First-principles data

InGaZnO4 quenched into the amorphous state at 3 K ps⁻¹, O atom (neighbours Ga at 1.80 Å (which has 4 O), Zn at 1.99 Å (4 O), In at 2.16 Å (6 O)), quenched sample no. 2, free of defects, convolved with a 1 eV broadening function, energies calibrated on the observed peak of ZnO by LAK with a full core hole on r²SCAN geometries (remark: such values missed their lab check; a learned potential made the glass) -> oxygen K-edge XAS onset (0.25 Mb cross-section threshold) 532.07 eV, E_centroid (O K-edge XAS, 528–548 eV) 538.47 eV, photon energy of the 1st of 3 absorption maxima at the oxygen K edge 533.9 eV, E_peak (O K-edge XAS, 2nd of 3 peaks) 537.7 eV, O K-edge absorption peak energy (3rd of 3 peaks) 546.3 eV
dimerized Si(100) (2×1) with a monolayer of Cl, one on each dimer atom, surface Si atom (bonded to Cl and 2 Si, and to C of the adsorbate; 1.7 Å below the adsorbate-free surface's top heavy atom) beside reacted acetone (inserted into a surface Si-Si bond), 0.85 nm⁻² coverage by r²SCAN ΔSCF on r²SCAN+rVV10 geometries (remark: other products may be lower) -> Si 2p3/2 BE (vs. E_vac of the adsorbate-free surface, one-point calibration to experiment) 105.88 eV, silicon 2p3/2 core-electron binding energy shift (ΔCEBE) from the same level in the substrate 0.96 eV, Si 2p3/2 core-level shift excluding final-state screening, relative to the same line of the substrate 0.55 eV, final-state component of the Si 2p3/2 CLS (referenced to the substrate line) 0.41 eV
the reaction MoOCl4* → MoCl4* + O* on Mo(110) precovered with 8.0 Cl per nm², 1.12 nm² cell by harmonic transition-state theory on r²SCAN+rVV10//rev-vdW-DF2 (remark: the same calculation in rev-vdW-DF2 missed its lab check on clean surfaces' barriers; the layer rearranges into a higher form than its reference, and a lower one may exist; an adsorbed state may be short-lived; may be too fast, as any rise to the separated fragments isn't counted) -> log₁₀ of the forward rate constant k_f (s⁻¹) at 200 °C 8.8, log₁₀ of the forward rate constant k_f (s⁻¹) at 300 °C 9.6, log₁₀ of the forward rate constant k_f (s⁻¹) at 400 °C 10.1
amorphous SiO2 with a surface OH density of 4.1 nm⁻², Si atom (in H2ISi; bonded to 2 H and I, and to O of the surface) of the adsorbed product of the step O-H* + SiH2I2 → O-SiH2I* + HI, 0.69 nm⁻² coverage by PBEsol ΔSCF on r²SCAN+rVV10 geometries (remark: not checked against measurements; one small patch, and a learned potential made the glass; the surface is metastable, as it has a lower form; the product may have lower forms) -> Si 2p3/2 core-electron binding energy shift (ΔCEBE) from Si attached to 2 H and 2 I in an isolated SiH2I2 molecule -0.13 eV
surface reaction CCH2CH2CO_ads → CCHCH2CO_ads + H_ads on single-crystal Ru(0001) by harmonic transition-state theory on optB88-vdW//rev-vdW-DF2 (remark: the same calculation in rev-vdW-DF2 missed its lab check on barriers) -> log₁₀ of the forward rate constant k_f (s⁻¹) at 200 °C 7.9, log₁₀ of the forward rate constant k_f (s⁻¹) at 300 °C 8.8, log₁₀ of the forward rate constant k_f (s⁻¹) at 400 °C 9.4, log10 of the site-normalized backward rate constant in s⁻¹ at unit coverages, 300 °C 8.1